- SiC (P-6m2): MACE-MPA-0 (machine-learned potential) E_f 1.03 eV atom⁻¹; vs expt.: SiC (phase not stated): formation enthalpy = -66.2 kJ/mol (298 K)
- CoRh (Cmcm): RPBE (remark: not the ground state) E_f 0.05 eV atom⁻¹
- Pb2BiTaO6 (P4/mmm): r²SCAN E_f -1.62 eV atom⁻¹
- LaY4N5 (R-3m): PBE E_f -1.62 eV atom⁻¹